Simulation summary

Ti2Hf3C (P6_3/mmc) by PBEsol → volume 17.1 Å^3/atom
Hf2Y3N5 (P6_3/mmc) by r2SCAN → volume 13.4 Å^3/atom
TiGa2O5 (Cmcm) by HSE06 → volume 11.1 Å^3/atom
WTa27ZnSi8N40 (R3m) by r2SCAN → volume 10.8 Å^3/atom
ordered InAs0.25P0.75 (I-42m) by r2SCANh → volume 26.2 Å^3/atom
Pd2CsS3 (R-3m) by r2SCAN+rVV10 → volume 24.8 Å^3/atom
Cd2MgP2 (P-3m1) by r2SCAN+rVV10 → volume 20.3 Å^3/atom
Y7GeW8O32 (P1) by r2SCAN+U → volume 12.6 Å^3/atom